Hg3SSeTe (P3m1)
functional: PET-OMat-S (machine-learned potential)
formation enthalpy: -0.14 eV per atom

GaAsO4 (I-4)
functional: DFT (LDA)
formation enthalpy: -1.73 eV per atom
observed: GaAsO4 (P3121): formation enthalpy = -240.6 kcal/mol, or -1.739 eV/atom (298 K)

Na2AcLuSe4 (P2/m)
functional: DFT-PBEsol
formation enthalpy: -1.64 eV per atom

Ba2MgS2I2 (I4/mmm)
functional: PBEsol+D3(BJ)
remark: doubtful: it includes the strain energy of another functional's geometry
formation enthalpy: -2.09 eV per atom

LaAuSb (P63mc)
functional: DFT-HSE06
formation enthalpy: -1.04 eV per atom

BaMg2ZnGa (I4mm)
functional: DFT-HSE06
formation enthalpy: -0.25 eV per atom

CsKAgAs (Ama2)
functional: SevenNet-0 (machine-learned potential)
formation enthalpy: -0.40 eV per atom

TaNi2Cu (P4/mmm)
functional: DFT-HSE06
remark: doubtful: it includes the strain energy of another functional's geometry
formation enthalpy: -0.03 eV per atom

SnVS3Se (P3m1)
functional: LAK
remark: doubtful: it includes the strain energy of another functional's geometry
formation enthalpy: -0.61 eV per atom

TaVCN (P-3m1)
functional: PET-MAD-S 1.6 (machine-learned potential)
formation enthalpy: -0.73 eV per atom

MgTiIrIn (F-43m)
functional: DFT-r2SCAN
formation enthalpy: -0.51 eV per atom

LiHfNO (Pmmn)
functional: SevenNet-l3i5+D3(BJ) (machine-learned potential)
formation enthalpy: -2.31 eV per atom

CdB2O4 (Cccm)
functional: DFT-PBEsol
formation enthalpy: -2.01 eV per atom

HfZrN2 (R-3m)
functional: DFT-r2SCAN
formation enthalpy: -1.92 eV per atom

GeC2N4 (Pn-3m)
functional: vdW-DF3-opt2
formation enthalpy: 0.30 eV per atom

Cd2YBiO6 (R3)
functional: DFT (LDA)
formation enthalpy: -1.96 eV per atom

RhPt2NiAl4 (Cmmm)
functional: DFT-HSE06
remark: doubtful: it includes the strain energy of another functional's geometry
formation enthalpy: -1.05 eV per atom

K2PbZnF6 (Fm-3m)
functional: DFT-r2SCAN
formation enthalpy: -2.71 eV per atom

W2C (I4/mcm)
functional: PET-OMat-S (machine-learned potential)
formation enthalpy: 0.36 eV per atom
observed: W2C (P-3m1): formation enthalpy = -26.4 kJ/mol (298 K)

Al4BAs3Bi2 (R3m)
functional: DFT (LDA)
remark: doubtful: it includes the strain energy of another functional's geometry
formation enthalpy: 0.11 eV per atom

TiTaCN (R-3m)
functional: PET-OMAD-S (machine-learned potential)
formation enthalpy: -1.24 eV per atom

tetragonal LiInO2
functional: SevenNet-l3i5 (machine-learned potential)
formation enthalpy: -1.72 eV per atom

TaW5 (Cmmm)
functional: DFT-HSE06
remark: doubtful: it includes the strain energy of another functional's geometry
formation enthalpy: -0.08 eV per atom

CdZn5O6 (C222)
functional: DFT-PBEsol
formation enthalpy: -1.37 eV per atom

NbRuMo4 (Cmm2)
functional: SevenNet-l3i5 (machine-learned potential)
formation enthalpy: -0.01 eV per atom

CuAgB2S4 (I-4)
functional: PET-MAD-S 1.6+D3(BJ) (machine-learned potential)
formation enthalpy: -0.44 eV per atom

PtCoSi2 (P21)
functional: optB88-vdW
remark: doubtful: it includes the strain energy of another functional's geometry
formation enthalpy: -0.30 eV per atom

Zn2GeSiSb2As2 (C2)
functional: DFT-PBEsol
formation enthalpy: -0.03 eV per atom

Ba2CaRuSe6 (I4/m)
functional: DFT (LDA)
remark: doubtful: it includes the strain energy of another functional's geometry
formation enthalpy: -1.14 eV per atom

CsMgBiBr6 (P312)
functional: SOGGA
formation enthalpy: -1.37 eV per atom

Ga4Al2N4SbP (Cm)
functional: DFT-PBEsol
formation enthalpy: -0.35 eV per atom

Hf2SnS6 (C2/m)
functional: vdW-DF3-opt1
formation enthalpy: -1.30 eV per atom